Calculated properties

Calculations on tetragonal RuNbVTa in P4mm, tetragonal (on the lattice of TaVMoRu) with GGA-PBEsol yield a lowest ω_opt(Γ) (< 0 if imaginary) of 143.2 cm⁻¹.
Calculations on trigonal ordered Sn0.125Si0.375Ge0.5 in P3m1, trigonal (at 1.5 GPa) with GGA-PBEsol yield a near-Fermi-level density of states (DOS, window half-width ≈ 0.2 eV) of 0.116 states/eV per atom.
With MACE-MPA-0 (machine-learned potential), we obtain for hexagonal InZnTi4O2 in P-6m2, hexagonal an elastic stiffness constant C44 of 73.20 GPa, a ν_VRH of 0.334, an aggregate compressional wave velocity VP of 5.905 km/s, a polycrystalline transverse sound velocity of 2.945 km/s and an elastic-constant Debye temperature TD of 410.8 K.
Calculations on cubic ZnAgHfMg in F-43m, cubic with revTPSS yield a formation energy of -0.10 eV/atom.
With PET-OMAD-S (machine-learned potential), we obtain for tetragonal AlRh2Mg in P4/mmm, tetragonal a V/N of 13.7 Å³/atom.
Calculations on trigonal Ga4Li5 in P-3m1, trigonal with GGA-PBEsol yield a V/N of 14.6 Å³/atom.
Calculations on rock-salt ZrN in Fm-3m, cubic with r²SCAN yield a lattice constant a of 4.586 angstrom, a density of 7.246 g/cm³, a mean nearest-neighbour (NN) spacing of 2.293 angstrom, a distance from nitrogen to the closest atom in its first coordination shell of 2.293 angstrom and a d_max from N to its first coordination shell of 2.293 angstrom. In the lab, it shows a = 4.577 Å (fcc) and a density of 7.32 g/cm³ (cubic, 293 K).
With AM05, we obtain for tetragonal ZnTl2GeS4 in I-42m, tetragonal a V/N of 23.4 Å³/atom.
Calculations on ZnCd3O8 in R-3 with HSE yield a density of 6.239 g/cm³, a mean nearest-neighbour (NN) spacing of 1.721 angstrom, a lattice constant a of 7.388 angstrom, a lattice parameter c of 8.963 angstrom, an average distance d_avg from Zn to the 6 nearest atoms of 2.165 angstrom and an average distance d_avg from Cd to the 6 nearest atoms of 2.299 angstrom.
With GGA-PBEsol, we obtain for B2CO in I-42d (at 5 GPa) a theoretical lowest direct bandgap of 3.580 eV.
Calculations on tetragonal SnSrCs2Te4 in I-42m, tetragonal with HSE yield a V/N of 43.8 Å³/atom.
With HSE, we obtain for tetragonal Zn2Mg2Ba in I4/mmm, tetragonal a near-Fermi-level density of states (DOS, window half-width ≈ 0.2 eV) of 0.627 states/eV per atom.